First-principles data

Compound	Symmetry	Case	Functional	Remark	Surface energy [J/m²]
tetragonal PtIrTiMg (100) surface	I-4m2, #119	4.1 Å film	DFT (r2SCAN)	-	1.83
tetragonal RuNb2Si2 (100) surface	P4/mbm, #127	9.1 Å film	r²SCAN+rVV10	-	2.98
orthorhombic CoMo5Ta6 (001) surface	Immm, #71	6.7 Å film	DFT-PBEsol	-	3.17
LiScPdSn	F-43m	(110) surface, 4.6 Å film	DFT (r2SCAN)	-	1.14
tetragonal Au2PtMg3 (101) surface	P4/mmm, #123	9.1 Å film	BLYP	doubtful: it includes the strain energy of another functional's geometry	0.94
Y3Ru2Zn	P4/mmm	(110) surface, 9.6 Å film	DFT (r2SCAN)	-	1.45
orthorhombic SnAg2STe2 (100) surface	Cmc2_1, #36	6.6 Å film	hybrid DFT (HSE06)	-	0.09
cubic CeCs2I6 (111) surface	Fm-3m, #225	20.3 Å film	DFT-PBEsol	-	0.05
monoclinic Cd5S2Se3 (100) surface	C2, #5	9.5 Å film	hybrid DFT (HSE06)	-	0.68
monoclinic NiNbZrP (010) surface	P2_1/m, #11	5.3 Å film	DFT (LDA)	doubtful: it includes the strain energy of another functional's geometry	2.56
orthorhombic AlPd2Sr (010) surface	Pmmn, #59	10.3 Å film	DFT (r2SCAN)	-	1.15
tetragonal Mo3VTa2 (101) surface	P4/mmm, #123	9.0 Å film	PET-MAD-S 1.6 (machine-learned potential)	-	3.18